Simulation summary

formula, case, method, remark, result
"Hf0.5Zr0.5O2:Al (Pca2₁, 6.25% cation-site substitution, 1.56% of O sites vacant for charge balance)", "(111) film, +2% biaxial strain, Hf15Zr15Al2O63 SQS cell, homogeneous polarization switching with polar and spacer layers interchanged", HSE06 on r²SCAN+rVV10 geometries, the band's highest image may be no saddle; another path to the same state is lower, theoretical band gap (at the transition state) 5.2 eV
TiO2 anatase, "(101)-oriented film under +3% biaxial strain, space group C2/m", DFT (PBEsol), not checked against measurements, theoretical band gap 2.2 eV
antipolar Pbca phase of ZrO2 with 3.12% Ge substitution on the cation sublattice, "cell and ions relaxed to zero stress, single Zr31GeO64 SQS cell", DFT (PBEsol), not checked against measurements, theoretical band gap (counting any defect levels) 3.3 eV
Sb-doped tetragonal (P42/nmc) Hf0.5Zr0.5O2 with Sb on 12.5% of cation sites and compensating vacancies on 3.12% of O sites, "cell and ions relaxed to zero stress, single Hf14Zr14Sb4O62 SQS cell", r²SCAN+rVV10, "not checked against measurements; the tetragonal cell is distorted, and is tetragonal only on average", theoretical band gap (counting any defect levels) 3.0 eV
"HfO2:Sc (Pca2₁, 12.5% cation-site substitution, 3.12% of O sites vacant for charge balance)", "zero stress, single Hf28Sc4O62 SQS, homogeneous polarization switching via Pbcm, O ions crossing the cation planes", HSE06 on r²SCAN+rVV10 geometries, -, theoretical band gap (at the transition state) 5.2 eV
antipolar orthorhombic (Pbca) Hf0.5Zr0.5O2 with Si on 6.25% of the cation sites, "clamped to the polar phase's (001) plane at -3% biaxial strain, in its own lowest orientation, one quasi-random Hf15Zr15Si2O64 cell", HSE06 on r²SCAN+rVV10 geometries, not checked against measurements, theoretical band gap (counting any defect levels) 5.3 eV
polar orthorhombic (Pca21) ZrO2 with Zn on 3.12% of the cation sites and compensating vacancies on 1.56% of the O sites, "stress-free, one quasi-random Zr31ZnO63 cell", r²SCAN+rVV10, not checked against measurements, theoretical band gap (counting any defect levels) 3.9 eV
"h-BN-like GaN with 16.7% B substitution on the cation sublattice, layers constrained to be planar", "lattice-matched in plane to wurtzite (0001), biaxially strained by -1%, one SQS supercell (Ga40B8N48)", r²SCAN+rVV10, the same calculation in HSE06 missed its lab check, theoretical band gap (counting any defect levels) 2.5 eV
3-layer stack of WSi2N4 in AbBcBbA BcCaCcB AbBcBbA stacking, "anion positions in capital letters, lowest atomic plane first", HSE06 on r²SCAN+rVV10 geometries, not checked against measurements, theoretical band gap 2.6 eV
wurtzite GaN with Sr on 25% of the cation sites and Zr on 25% of the cation sites, "stress-free, one quasi-random Ga24Sr12Zr12N48 cell", HSE06 hybrid DFT, this method missed its lab check, theoretical band gap (counting any defect levels) 2.3 eV
tetragonal P42/nmc HfO2 with Ti substituting 6.25% of the cations, "in-plane lattice fixed to the polar phase's (001) plane at -2% biaxial strain, most stable orientation of this phase, one Hf30Ti2O64 special quasirandom structure", r2SCAN meta-GGA, "not checked against measurements; the tetragonal cell is distorted, and is tetragonal only on average", theoretical band gap (counting any defect levels) 3.9 eV
perovskite CaTiO3, "(110) film at -2% biaxial strain, space group Pnma", DD-PBE0 on r²SCAN+rVV10 geometries, not checked against measurements, theoretical band gap 3.9 eV
antipolar orthorhombic (Pbca) ZrO2 with Ti on 3.12% of the cation sites, "stress-free, one quasi-random Zr31TiO64 cell", HSE06 on r²SCAN+rVV10 geometries, not checked against measurements, theoretical band gap (counting any defect levels) 4.7 eV
Yb-doped tetragonal (P42/nmc) HfO2 with Yb on 12.5% of cation sites and compensating vacancies on 3.12% of O sites, "cell and ions relaxed to zero stress, single Hf28Yb4O62 SQS cell", HSE06 on r²SCAN+rVV10 geometries, "not checked against measurements; the tetragonal cell is distorted, and is tetragonal only on average; 4f levels left out", theoretical band gap (counting any defect levels) 6.0 eV
polar orthorhombic (Pca21) HfO2 with Y on 6.25% of the cation sites and Ta on 6.25% of the cation sites, "(001) film at +2% biaxial strain, one quasi-random Hf28Y2Ta2O64 cell", HSE06 on r²SCAN+rVV10 geometries, not checked against measurements, theoretical band gap (counting any defect levels) 5.4 eV
wz-AlN with a cation-site B concentration of 16.7%, "(0001) thin film, +1% epitaxial strain, one Al40B8N48 SQS supercell, lowest unconstrained path found for ferroelectric switching of 48 f.u.", HSE06 on r²SCAN+rVV10 geometries, -, theoretical band gap (at the transition state) 5.0 eV
La-doped tetragonal (P42/nmc) HfO2 with La on 12.5% of cation sites and compensating vacancies on 3.12% of O sites, "cell and ions relaxed to zero stress, single Hf28La4O62 SQS cell", r²SCAN+rVV10, "not checked against measurements; the tetragonal cell is distorted, and is tetragonal only on average; nearer to cubic than to tetragonal", theoretical band gap (counting any defect levels) 4.4 eV
"HfO2:(Nb,N) in the polar Pca2₁ phase, 12.5% cation-site Nb and 6.25% anion-site N", "cell and ions relaxed to zero stress, single Hf28Nb4O60N4 SQS cell", DFT (PBEsol), not checked against measurements, theoretical band gap (counting any defect levels) 2.6 eV
"P42/nmc HfO2 containing 6.25 cation% Al, 6.25 cation% Sc and compensating vacancies on 3.12% of O sites", "cell and ions relaxed to zero stress, single Hf28Al2Sc2O62 SQS cell", HSE06 hybrid DFT, "not checked against measurements; the tetragonal cell is distorted, and is tetragonal only on average", theoretical band gap (counting any defect levels) 6.0 eV
polar orthorhombic (Pca21) ZrO2 with Gd on 6.25% of the cation sites and compensating vacancies on 1.56% of the O sites, "(111) film at -2% biaxial strain, one quasi-random Zr30Gd2O63 cell", HSE06 on r²SCAN+rVV10 geometries, not checked against measurements; the polar phase is strongly distorted; 4f levels left out, theoretical band gap (counting any defect levels) 5.3 eV
"ZrO2, tetragonal, S.G. P42/nmc, cation sites 6.25% La and 6.25% Nb", "in-plane lattice fixed to the polar phase's (001) plane at 0% biaxial strain, most stable orientation of this phase, one Zr28La2Nb2O64 special quasirandom structure", r²SCAN+rVV10, not checked against measurements, theoretical band gap (counting any defect levels) 3.7 eV
Pca2₁ HfO2 with Y on 6.25% and Nb on 6.25% of the cation sites, "all stresses relaxed to zero, one SQS model Hf28Y2Nb2O64, homogeneous (not domain-wall) switching with polar and spacer layers swapped", HSE06 on r²SCAN+rVV10 geometries, another path to the same state is lower, theoretical band gap (at the transition state) 5.1 eV
monoclinic (P21/c) HfO2 with Mg on 3.12% of the cation sites and compensating vacancies on 1.56% of the O sites, "clamped to the polar phase's (111) plane at -1% biaxial strain, in its own lowest orientation, one quasi-random Hf31MgO63 cell", HSE06 on r²SCAN+rVV10 geometries, not checked against measurements; the monoclinic phase is strongly distorted, theoretical band gap (counting any defect levels) 5.6 eV
w-GaP with a 180° domain wall on (11-20), armchair inversion domain boundary, HSE06 on r²SCAN+rVV10 geometries, not checked against measurements; small changes of the gap are unreliable, "theoretical band gap (of a single domain, on the supercell's k-mesh) 2.1 eV; theoretical band gap (with the walls, on the supercell's k-mesh) 2.1 eV; valence band edge relative to a single domain's -0.03 eV; conduction band edge relative to a single domain's -0.02 eV"
wurtzite GaN co-doped with Ca (8.33% of cation sites) and Ge (8.33% of cation sites), "cell and ions relaxed to zero stress, single Ga40Ca4Ge4N48 SQS cell", HSE06 on r²SCAN+rVV10 geometries, this method missed its lab check, theoretical band gap (counting any defect levels) 2.7 eV
5-layer stack of BN in Ab Bc Ca Ac Ba stacking, "anion positions in capital letters, lowest atomic plane first", DFT-LDA, not checked against measurements, theoretical band gap 3.8 eV
rutile TiO2 with 1 Ti replaced by Ga and 1 interstitial hydrogen in a supercell of 16 formula units, "lowest-energy configuration found, zero stress, space group P1", HSE06 on r²SCAN+rVV10 geometries, not checked against measurements; the rutile cell can't hold a distortion that may lower it, theoretical band gap 3.5 eV
tetragonal P42/nmc HfO2 with Ti substituting 3.12% of the cations, "cell and ions relaxed to zero stress, single Hf31TiO64 SQS cell", r2SCAN meta-GGA, not checked against measurements, theoretical band gap (counting any defect levels) 3.9 eV
bulk hexagonal (wurtzite) ZnO, cell fully optimized at zero pressure, HSE06 on r²SCAN+rVV10 geometries, not checked against measurements, theoretical band gap 2.5 eV
wurtzite AlN co-doped with Li (4.17% of cation sites) and V (4.17% of cation sites), "cell and ions relaxed to zero stress, single Al44Li2V2N48 SQS cell", HSE06 on r²SCAN+rVV10 geometries, this method missed its lab check, theoretical band gap (counting any defect levels) 2.2 eV
wz-GaN, "ε = +3% (biaxial), (0001) film, collective wurtzite-to-wurtzite inversion via the layered-hexagonal geometry", HSE06 on r²SCAN+rVV10 geometries, -, theoretical band gap (at the transition state) 2.8 eV
wurtzite Al0.83Sc0.17N with Y on 8.33% of the cation sites, "stress-free, one quasi-random Al36Sc8Y4N48 cell, lowest unconstrained path found for polarization reversal in 48 formula units", HSE06 on r²SCAN+rVV10 geometries, -, theoretical band gap (at the transition state) 4.1 eV